r²SCAN+rVV10 run on an O vacancy near the interface of amorphous Al2O3 on SnO(001), 3.8 Å into the amorphous Al2O3 from interface 2, at a site bonded to 3 Al (remark: one site in one model; one charge is only metastable; a nearby site is lower; a lower state of another sort isn't counted; not converged with the cell's size; a lower structure may be missing; the same calculation in HSE06 missed its lab check) finished: +2/+1 CTL relative to the SnO VBM = -1.33 eV